DFT results

One HF molecule in Si44O66 model of amorphous SiOₓ with x = 1.5 (at one cell's bottleneck, in a ring of 7 Si and 5 O atoms, centred 2.05 Å from the nearest atom of the undisturbed glass, closest contact H to O 1.43 Å) was studied in rev-vdW-DF2 on r2SCAN+rVV10 geometries (remark: not checked against measurements; the glass is a bond-switching model), where its percolation barrier for permeation through the glass, measured from the free gas equals 0.33 eV and its diffusion energy barrier ΔE_diff (top of the easiest pathway through the glass, with the lowest-energy site as zero) equals 0.77 eV.
Random substitution of nickel by fluorine in cubic nickel monoaluminide in Pm-3m (2.8 per 100 lattice sites, or 6% of the Ni sites) was studied in DFT (PBEsol) (remark: many defects may have changed form on relaxing), where its electronic density of states at the Fermi energy, N(EF) equals 0.38 states/(eV atom).
The ligand transfer Cl* + Hhfac → hfac* + HCl, which hands hfac to a top Hf atom (originally bonded to 4 O and 3 Cl) on chlorinated monoclinic HfO2(-111), with 9.2 Cl per nm² (1.31 nm² cell) was studied in r2SCAN+rVV10 (remark: not checked against measurements; a far lower form of the product probably exists; includes the strain of a crowded layer), where its energy of the separated products relative to the separated reactants equals 0.32 eV, its final-state energy before desorption, relative to the separated reactants equals 0.11 eV and its desorption energy of the product molecule equals 0.22 eV.
Within PBE0-D3(BJ)/SMD//B3LYP-D4, Si–Si bond cleavage by water in the Si cluster model Si(SiH3)(OH)2-SiH3 in the aqueous phase (4 further explicit waters, in pure water, direct path with no adduct) (remark: this method missed its lab check; the change with temperature is unreliable) is found to have a log10 k (Eyring, per bond, k in s⁻¹, 80 °C, pure water) of -1.2 and a log10 k (Eyring, per bond, k in s⁻¹, 160 °C, pure water) of -0.5.
the gas-phase ion-pair formation e⁻ + MnCp(C2H4)(CO)2 → Mn(C2H4)(CO)2⁺ + Cp⁻ + e⁻ was studied in r2SCAN-D4//ωB97X-D3(BJ) (remark: not checked against measurements; the double hybrid and the other functionals disagree), where its thermochemical reaction threshold ΔE(0 K) equals 9.03 eV.
Within harmonic transition-state theory on r2SCAN+rVV10//rev-vdW-DF2, the reaction MoCp2Cl2* → Mo(cyclo[CCHCHCHCH])CpCl2* + H* on Mo(110) precovered with 11.4 Si per nm² (1.75 nm² cell) (remark: the same calculation in rev-vdW-DF2 missed its lab check on clean surfaces' barriers; the surface itself rearranges; may be too fast, as any rise to the separated fragments isn't counted) is found to have a log10(k1/s⁻¹), forward step, T = 200 °C of 1.5, a log10(k1/s⁻¹), forward step, T = 300 °C of 3.5, a log10(k1/s⁻¹), forward step, T = 400 °C of 4.9 and a log10 γ at 300 °C, γ = reaction probability per gas-surface collision of -2.0.
Within r2SCAN+rVV10, the TiN/o-ZrO2/TiN stack in short circuit ((001)-oriented Pca2_1 film, Ti-terminated (111) electrodes) (8 cation planes thick, rock-salt TiN strained to fit the film, abrupt single-domain model, polarization counted from cubic fluorite, with 1/2 H added for each outermost cation at its top interface, polarized toward the top interface, at the interface that the polarization points toward) (remark: not checked against measurements; the film reconstructed here) is found to have a distance between the film's outermost cation plane and the first electrode plane of 2.63 angstrom, a buckling of the interfacial electrode plane of 0.34 angstrom, a Bader charge per unit area of the electrode half nearer the interface of 7.61 e/nm², an average net charge on the film's outermost hydrogen atoms from Bader analysis of -0.78 e, an average net charge on the film's outermost oxygen atoms from Bader analysis of -1.42 e and a max. height of film H above the film's terminating cation layer of 1.71 angstrom.
The reaction C2H5* → H* + C2H4(g) (β-hydride elimination; the group's β H atom goes to a surface Sb atom that is three or more bonds from its site) at two bonded surface atoms (Ga-C2H5 and bare Sb) on otherwise clean (110)-oriented GaSb surface (1.58 nm² cell) was studied in rev-vdW-DF2//r2SCAN+rVV10 (remark: not checked against measurements), where its reaction energy with products at infinite separation equals 1.94 eV, its E_rxn to the isolated products, best site sampled equals 1.37 eV, its ΔE(ads. products), pre-desorption reaction energy equals 1.84 eV and its desorption energy E_des (gaseous product) equals 0.10 eV.